Calculated properties

Formula  Space group  Method  Result
monoclinic Bi3IrS6  P21/m  r2SCAN+rVV10  bulk modulus B_0 41 GPa
monoclinic Sc4BiAsSe2  P2/m  r²SCAN  mean Bader effective charge Q_B of Sc 1.60 e; mean Bader effective charge Q_B of Bi -1.52 e; mean Bader effective charge Q_B of As -1.86 e; mean Bader effective charge Q_B of Se -1.52 e
monoclinic Y3MnGa3  C2/m  r²SCAN  magnetic moment 0.40 μB per atom
hexagonal La3GaCrS7  P63  HSE06  calculated minimum direct band gap 1.71 eV
orthorhombic KNaSrBr4  Imma  r2SCAN+rVV10  density of states effective mass for electrons 0.41 m₀; conduction-band effective DOS at 300 K 6.6e+18 cm⁻³; CB1–CB2 separation 1.35 eV; effective mass of holes 4.6 m₀; m_dh* 4.3 m₀; N_V (300 K) 2.2e+20 cm⁻³
orthorhombic YHf2N3  Immm  r²SCAN  bulk modulus B_0 241 GPa
trigonal GdBiO2S  P3m1  r²SCAN  convex hull distance ΔE_hull 32 meV per atom; cohesive energy of the solid 5.19 eV per atom; mass per unit volume 8.02 g/cc; formation energy with SOC -2.108 eV per atom
FrTl2F7  Cmmm  r²SCAN  mean Bader effective charge Q_B of Fr 0.97 e; mean Bader effective charge Q_B of Tl 1.99 e; mean Bader effective charge Q_B of F -0.71 e
tetragonal Zr4PdPt  P4/mcc  r²SCAN  orbital-resolved DOS at E_F for Zr 4d (eV⁻¹ per Zr atom) 1.17; orbital-resolved DOS at E_F for Pd 4d (eV⁻¹ per Pd atom) 0.14; orbital-resolved DOS at E_F for Pt 5d (eV⁻¹ per Pt atom) 0.22
rhombohedral Li4FeH6  R-3c  r²SCAN  m_e* (∥ ab) 1.1 m₀; electron effective mass m_e* along the c direction 1.2 m₀
tetragonal rubidium tetraperoxotantalate  I-42m  r²SCAN  occupation n_4p per Rb atom 6.0; occupied Rb 4p band centre relative to the VBM -9.54 eV; occupation n_5d per Ta atom 2.2; occupied Ta 5d band centre relative to the VBM -3.72 eV; occupation n_2p per O atom 4.5; occupied O 2p band centre relative to the VBM -3.27 eV
monoclinic KVMo2O8  C2/c  r2SCAN+U shifted to the HSE06 gap  long-wavelength index of refraction 1.94; high-frequency dielectric constant 3.75; refractive index at 589 nm 2.03; long-wavelength birefringence 0.047; Δn at 589 nm 0.108; direct optical absorption onset E_onset at 1 μm⁻¹ 2.64 eV
tetragonal AcC2  I4/mmm  r²SCAN  unscreened intraband plasma energy 5.68 eV; minimum unscreened plasma energy over polarizations 5.20 eV; first (lowest) plasmon energy 3.10 eV; width of the transparency window above the plasmon 1.08 eV; localised surface plasmon Q factor (−ε_1/ε_2) for 633 nm light 5.6; α_s (opaque sample) 21 %
orthorhombic LiMn3F7  Cmcm  HSE06  magnitude of the largest Mn magnetic moment within atomic spheres 4.35 μB
triclinic C10H10O4S2  P-1  r2SCAN+rVV10  calculated minimum direct band gap 3.21 eV
tetragonal CsTl2FeCl5  I4/mcm  r2SCAN+U+rVV10  modulus of the Fe atomic spin moment with SO coupling 3.48 μB
monoclinic Y5Te6  C2/m  r2SCAN+rVV10  C11 95.2 GPa; C12 24.4 GPa; C13 39.2 GPa; C22 94.6 GPa; C23 38.0 GPa; C33 79.4 GPa
Pt5Cu2Sn  Pbam  r²SCAN  real dielectric function ε_1(633 nm) -13; imaginary part of the relative permittivity at 633 nm 22
trigonal RbSnAs  P3m1  r2SCAN + spin-orbit coupling  valence-band spin splitting 61 meV; conduction-electron spin splitting 18 meV; spin-splitting parameter α of the conduction band 0.75 eV Å
Sr3Zn2In9  Immm  r²SCAN  occupation n_3d per Zn atom 10; Zn 3d-band center vs. E_F (occupied states) -7.60 eV; occupation n_5s per In atom 1.2; In 5s-band center vs. E_F (occupied states) -5.71 eV; occupation n_5p per In atom 2.4; In 5p-band center vs. E_F (occupied states) -2.85 eV
rhombohedral Ca7SCl12  R-3  r2SCAN+rVV10 shifted to the HSE06 gap  direct optical absorption onset E_onset at 1 μm⁻¹ 6.10 eV; calculated absorption onset relative to the band gap 0.03 eV; direct optical absorption onset E_onset at 10 μm⁻¹ 6.25 eV; direct absorption coefficient at 589 nm 0.00 per μm; ideal solar cell efficiency for a 0.5 μm thick absorber with direct absorption only 0.0 %
tetragonal RhGa5  I4/mcm  r²SCAN  average Bader volume of Rh 18.4 Å^3; average Bader volume of Ga 16.3 Å^3
NbVAl6  P4/mmm  r²SCAN  L* 79; a* coordinate in CIELAB color space -2; CIELAB b* -2; metric chroma C*_ab 3
orthorhombic Zr3NiSb7  Pnma  r²SCAN  minimum Ni–Sb interatomic distance 2.59 Å; minimum Zr–Sb interatomic distance 2.96 Å
Zr2Fe3Co  P63/mmc  r²SCAN  density of electronic states at ε_F 0.69 per eV per atom
rhombohedral La3Pd2Au  R-3c  r²SCAN  occupation n_5d per Au atom 9.6; Au 5d-band center vs. E_F (occupied states) -5.18 eV
tetragonal BaLaSe2F  P4/nmm  r2SCAN+rVV10 shifted to the HSE06 gap  n_o(589 nm) 2.38; n_c(589 nm) 2.54
monoclinic Mg2Cd2TeSe3  C2  r2SCAN+rVV10  band-gap shift per unit pressure 62.0 meV/GPa; calculated volume deformation potential of the band gap a_V -3.02 eV; calculated hydrostatic deformation potential of the lowest direct gap (dE/d ln V) -3.02 eV; bulk modulus B 48.8 GPa
La3TcO7  Cmcm  r²SCAN  average technetium spin moment with its induced spin polarisation included 1.85 μB
tetragonal Ag2CdSiO4  I-4  r²SCAN  B/G 5.89; longitudinal wave speed c_L 4.37 km s⁻¹; sound velocity v_T (shear mode) 1.62 km s⁻¹; average elastic wave velocity v_m 1.84 km s⁻¹; Debye temperature (Θ_D) 232 K; κ_min 0.76 W/(m·K)
orthorhombic La8InAl2  Immm  r²SCAN  occupation n_5p per In atom 2.1; In 5p-band center vs. E_F (occupied states) -1.46 eV; occupation n_3p per Al atom 2.0; Al 3p-band center vs. E_F (occupied states) -1.43 eV
monoclinic Li2MnSiO4(CO3)  P21/m  r2SCAN+U  cell volume per atom 10.6 A^3/atom